A two-dimensional crystal of SnO (space group Pmn21) (1 layer) was studied in rVV10, where its energy of cleavage equals 0.40 J/m2.

A sheet of 1T-TiSe2 (space group P-3m1) (2 layers) was studied in PBE+D3(BJ), where its energy of cleavage equals 0.60 J/m2.